Computed values

- Mg4Mo2O9 in C2/c: r2SCAN+U theoretical band gap 1.45 eV